Calculated properties

monolayer of NbOI2-type NbOClI (Cl and I on alternate bridges, with the metals paired across Cl), in a form with the cell's two metals shifted opposite ways, on the polar form's lattice by r2SCAN (remark: not checked against measurements) => relative energy (polar phase set to zero) 6.85 meV per 8-atom cell